Computed values

PET-OMat-S (machine-learned potential) gives cubic perovskite SnBaO3 (under uniaxial strain of -0.75% in the [110] direction) a lowest optical phonon at the zone centre (negative if imaginary) of 117.1 cm⁻¹.
DFT-PBEsol predicts that AgCoAl in I4mm (+4.5% biaxial strain in the (001) plane, other dimensions held) has a lowest optical phonon at the zone centre (negative if imaginary) of 111.9 cm⁻¹.
PBE+D3(BJ) predicts that monoclinic PtZrS2Se2 in Pm (in the unit cell of TiPtS2Se2) has a lowest optical phonon at the zone centre (negative if imaginary) of 92.09 cm⁻¹.
Stillinger-Weber (force field) gives a two-dimensional structure of WS2 (biaxially strained in plane by +2%) a lowest optical phonon at the zone centre (negative if imaginary) of 276.0 cm⁻¹.